Calculated properties

formula & symmetry & method & K$_{0}$ [GPa] \\
\hline
La$_{4}$RuIrAg$_{2}$ & Pm & GGA-PBEsol & 57 \\
HfPt$_{2}$Zn & P4/mmm & GGA-PBEsol & 200 \\
RhAsSe & Pca2$_{1}$ & PET-MAD-S 1.6 (machine-learned potential) & 135 \\
CaB$_{2}$C$_{2}$ & I4/mcm & GGA-PBEsol & 141 \\